DFT results

DD-RSH-CAM with spin-orbit coupling predicts that MgTeO4 in P21/c has a calculated minimum direct energy gap less the fundamental gap with the dielectric-dependent range-separated hybrid DD-RSH-CAM of 0.00 eV.
DD-RSH-CAM with spin-orbit coupling gives baddeleyite-type NbON in P2₁/c a calculated minimum direct energy gap less the fundamental gap with the dielectric-dependent range-separated hybrid DD-RSH-CAM of 0.14 eV.
DD-RSH-CAM with spin-orbit coupling predicts that monoclinic HfAg₂Ba₂Se₅ in C2/m has a calculated minimum direct energy gap less the fundamental gap with the dielectric-dependent range-separated hybrid DD-RSH-CAM of 0.43 eV.
DD-RSH-CAM gives NaSmGeO4 in Pnma (remark: 4f levels left out) a calculated minimum direct energy gap less the fundamental gap with the dielectric-dependent range-separated hybrid DD-RSH-CAM of 0.17 eV.
DD-RSH-CAM with spin-orbit coupling gives CdAlSbSe in Pca21 a calculated minimum direct energy gap less the fundamental gap with the dielectric-dependent range-separated hybrid DD-RSH-CAM of 0.00 eV.
DD-RSH-CAM with spin-orbit coupling predicts that Rb3TaO4 in I-42m has a calculated minimum direct energy gap less the fundamental gap with the dielectric-dependent range-separated hybrid DD-RSH-CAM of 0.09 eV.
DD-RSH-CAM with spin-orbit coupling gives HgIn2S4 in Fd-3m a calculated minimum direct energy gap less the fundamental gap with the dielectric-dependent range-separated hybrid DD-RSH-CAM of 0.22 eV.
DD-RSH-CAM with spin-orbit coupling predicts that orthorhombic AlZnON in Pmc2₁ has a calculated minimum direct energy gap less the fundamental gap with the dielectric-dependent range-separated hybrid DD-RSH-CAM of 0.48 eV.
DD-RSH-CAM with spin-orbit coupling gives orthorhombic Sn₃Ba₄O₁₀ in Cmce a calculated minimum direct energy gap less the fundamental gap with the dielectric-dependent range-separated hybrid DD-RSH-CAM of 0.00 eV.
DD-RSH-CAM with spin-orbit coupling predicts that monoclinic In₂ZnAg₂S₅ in Cm has a calculated minimum direct energy gap less the fundamental gap with the dielectric-dependent range-separated hybrid DD-RSH-CAM of 0.00 eV.
DD-RSH-CAM with spin-orbit coupling gives monoclinic Zn₂SrTe₃ in Cc a calculated minimum direct energy gap less the fundamental gap with the dielectric-dependent range-separated hybrid DD-RSH-CAM of 0.05 eV.
DD-RSH-CAM with spin-orbit coupling gives tetragonal PbB₂Se₄ in I422 a calculated minimum direct energy gap less the fundamental gap with the dielectric-dependent range-separated hybrid DD-RSH-CAM of 0.47 eV.
DD-RSH-CAM with spin-orbit coupling gives chalcopyrite CuGaTe2 in I-42d a calculated minimum direct energy gap less the fundamental gap with the dielectric-dependent range-separated hybrid DD-RSH-CAM of 0.00 eV.
DD-RSH-CAM with spin-orbit coupling predicts that ZrSi2O6 in C2/c has a calculated minimum direct energy gap less the fundamental gap with the dielectric-dependent range-separated hybrid DD-RSH-CAM of 0.11 eV.
DD-RSH-CAM with spin-orbit coupling gives tetragonal ordered ZnSe₀.₅S₀.₅ in P-4m2 a calculated minimum direct energy gap less the fundamental gap with the dielectric-dependent range-separated hybrid DD-RSH-CAM of 0.00 eV.
DD-RSH-CAM with spin-orbit coupling gives chalcopyrite AgAlSe2 in I-42d a calculated minimum direct energy gap less the fundamental gap with the dielectric-dependent range-separated hybrid DD-RSH-CAM of 0.00 eV.